hexagonal NbSe (niobium selenide) (P6_3/mmc, no. 194), constrained to the NbS lattice
functional: DFT (LDA)
density of states within about 0.2 eV of the Fermi level: 0.583 states/eV per atom
mean Fermi velocity: 5.704 10⁵ m/s

CuAl (Pm)
functional: r2SCAN+SOC
density of states within about 0.2 eV of the Fermi level: 0.264 states/eV per atom

HfPd2 (I4/mmm)
functional: r2SCAN+D3(BJ)-ATM
density of states within about 0.2 eV of the Fermi level: 0.570 states/eV per atom
mean Fermi velocity: 4.329 10⁵ m/s

cubic Au-Ni-In compound AuNiIn (F-43m, no. 216)
functional: WC
density of states within about 0.2 eV of the Fermi level: 0.681 states/eV per atom
mean Fermi velocity: 6.210 10⁵ m/s

Ca2BiSb2 (Immm), -1.2% biaxial strain in the (100) plane
functional: SCAN
density of states within about 0.2 eV of the Fermi level: 0.382 states/eV per atom

hexagonal Sr-La compound SrLa (P-6m2, no. 187)
functional: MN15-L
density of states within about 0.2 eV of the Fermi level: 1.862 states/eV per atom
mean Fermi velocity: 2.147 10⁵ m/s

tetragonal Sb2O2Te (I4/mmm, no. 139)
functional: LDA (VWN)
density of states within about 0.2 eV of the Fermi level: 0.096 states/eV per atom

tetragonal SrAg2Si2 (strontium silver silicide) (I4/mmm, no. 139)
functional: DFT-HSE06
density of states within about 0.2 eV of the Fermi level: 0.259 states/eV per atom

TiTaGe (I4/mmm)
functional: r2SCAN-L
density of states within about 0.2 eV of the Fermi level: 0.546 states/eV per atom

tetragonal Cu-In compound CuIn5 (P4/mmm, no. 123)
functional: DFT (LDA)
density of states within about 0.2 eV of the Fermi level: 0.427 states/eV per atom

tetragonal YTa2Ge2 (yttrium tantalum germanide) (I4/mmm, no. 139)
functional: mBEEF
density of states within about 0.2 eV of the Fermi level: 0.278 states/eV per atom

tetragonal CeCoGe3 (cerium cobalt germanide) (I4mm, no. 107), uniaxially strained by -0.5% along [100]
functional: DFT-HSE06
density of states within about 0.2 eV of the Fermi level: 0.411 states/eV per atom
energy relative to the unstrained cell: 0.039 meV/atom
uniaxial stress, positive in tension: -0.422 GPa